crystal, symmetry, theory, remark, mixing enthalpy with respect to Pm Mg3ZnSe3Te and Pm Mg3HgSe3Te [meV per atom]
Mg6ZnHgSe6Te2, Cm, r²SCAN+D3(BJ), doubtful: it includes the strain energy of another functional's geometry, 0.603